{"compound": "silver gallium ditelluride", "space_group": "Pna21", "method": "HSE06 hybrid DFT", "theoretical VBM–CBM gap [eV]": 1.35, "experiment": "AgGaTe2 (chalcopyrite, I-42d): band gap = 1.32 eV (direct)"}
{"compound": "Pb4Bi5Te5", "space_group": "Imm2", "method": "r²SCAN+rVV10", "formation energy from the elements [eV/atom]": -0.26}
{"compound": "Mg3CrGa12As16", "space_group": "I-43m", "method": "r²SCAN+rVV10", "mean atomic volume [A^3/atom]": 23.2}
{"compound": "Mn2GeO6", "space_group": "P-31m", "method": "r2SCAN meta-GGA", "G-modulus [GPa]": 150, "Young's modulus [GPa]": 377}
{"compound": "SrHfN2", "space_group": "P63/mmc", "method": "r2SCAN meta-GGA", "ρ [g cm⁻³]": 8.62, "cohesive energy [eV/atom]": 6.04}
{"compound": "Mg2Zn2Ta2O9", "space_group": "P-3c1", "method": "r2SCAN meta-GGA", "bulk modulus B_0 [GPa]": 174}
{"compound": "Nd11As11Se10", "space_group": "C2/m", "method": "r²SCAN+rVV10", "formation energy from the elements [eV/atom]": -1.70}
{"compound": "Y5Ni8Rh4", "space_group": "I-4m2", "method": "DFT (PBEsol)", "magnetization M [μB per atom]": 0.00}